First-principles data

1. GaN (gallium nitride), boron-indium pair (BGa–InGa), charge +1, spin 1/2, about C1 symmetry, nucleus: Ga with 4 N at 1.91 to 1.93 Å, 1.93 Å from the atom with the most spin: HSE06 (remark: the isotropic part lacks core polarization) gallium-69 contact hyperfine constant -97.1 MHz, Ga-69 dipolar hyperfine constant A_dip (A∥ = A_iso + 2A_dip) -0.71 MHz
2. β-gallium oxide (C2/m, no. 12), substitutional strontium on the gallium site (SrGa), charge +2, spin 3/2, on the Ga site with 6 O at a mean 2.00 Å, about Cs symmetry, nucleus: Ga with 4 O at 1.81 to 1.87 Å, 3.89 Å from the atom with the most spin, mean of 2 alike: r²SCAN on HSE06 geometries (remark: a lower, rearranged state exists; a state with opposed spins is lower; the ground state is unsure; the isotropic part lacks core polarization; in a test radical the isotropic part was over 25% off the all-electron value) gallium-69 contact hyperfine constant -19.9 MHz, Ga-69 dipolar hyperfine constant A_dip (A∥ = A_iso + 2A_dip) -0.32 MHz
3. zinc-blende GaAs (F-43m), Cr on Ga's site, charge 0, spin 3/2, about C3v symmetry, nucleus: Ga with 4 As at 2.45 to 2.47 Å, 3.99 Å from the atom with the most spin, mean of 6 alike: DD-PBE0 on HSE06 geometries (remark: the isotropic part lacks core polarization) gallium-69 contact hyperfine constant 25.0 MHz, Ga-69 dipolar hyperfine constant A_dip (A∥ = A_iso + 2A_dip) 0.12 MHz